When Co4PdPt (Cm) is calculated with r2SCAN, the near-Fermi-level density of states (DOS, window half-width ≈ 0.2 eV) is 0.798 states/eV per atom, the degree of spin polarisation around EF is -67.34 % and the maximum local spin moment is 2.052 μ_B.

We ran MACE-MPA-0 (machine-learned potential) on Ba2Y2O5 (C2/m, #12) and found that its average volume per atom is 18.0 A^3/atom.

We ran SevenNet-l3i5 (machine-learned potential) on SrHfSb (I4/mmm, #139) and found that its elastic constant C44 is 21.03 GPa, its Poisson's ratio (Voigt–Reuss–Hill average) is 0.283, its longitudinal sound velocity vl (polycrystalline) is 3.196 km/s, its transverse elastic wave velocity in the polycrystal is 1.758 km/s and its Debye characteristic temperature from elastic data is 189.3 K.

We ran r2SCAN on hexagonal Pd2Ge (P-62m, #189) and found that its density is 10.50 g/cm3, its mean nearest-neighbour (NN) spacing is 2.525 angstrom, its lattice parameter a is 6.661 angstrom, its c-axis length is 3.525 angstrom and its mean first-shell distance at the Pd site is 2.854 angstrom. In experiments on it, the density is 10.69 g/cm³ (Fe2P type, X-ray density) and a = 6.673, c = 3.386 Å (Fe2P type).